r2SCAN+U gives Na<sub>4</sub>Cu(P<sub>3</sub>O<sub>9</sub>)<sub>2</sub>·4H<sub>2</sub>O (space group P-1) a magnetic moment on the copper atom of 0.79 μ_B.

r2SCAN+U gives barium cerium uranium oxide (Ba<sub>2</sub>CeUO<sub>6</sub>) (space group C2/m) a magnetic moment on the cerium atom of 0.94 μ_B and a magnetic moment on the uranium atom of -0.91 μ_B.

r2SCAN+U gives sodium vanadium fluoride (Na<sub>2</sub>VF<sub>6</sub>) (space group C2/m) a magnetic moment on the vanadium atom of 0.79 μ_B.

r²SCAN gives the Ti-Pd-Zn compound TiPdZn (space group P-62m) a magnetic moment on the titanium atom of 0.51 μ_B.

r2SCAN+U gives Ba3Ta2MoO9 (space group P-3m1) a magnetic moment on the tantalum atom of -0.13 μ_B and a magnetic moment on the molybdenum atom of 1.57 μ_B.

r²SCAN gives barium scandium oxide (BaScO<sub>3</sub>) (space group Pm-3m) a magnetic moment on the scandium atom of -0.03 μ_B and a magnetic moment on the oxygen atom of 0.34 μ_B.

r²SCAN predicts that manganese rhodium titanium sulfide (MnRhTiS<sub>4</sub>) (space group Cm) has a magnetic moment on the manganese atom of 4.08 μ_B, a magnetic moment on the rhodium atom of -0.25 μ_B and a magnetic moment on the titanium atom of -0.09 μ_B.

r2SCAN+rVV10 predicts that PuH<sub>2</sub>Cl<sub>6</sub> (space group C2/c) has a magnetic moment on the plutonium atom of 3.80 μ_B.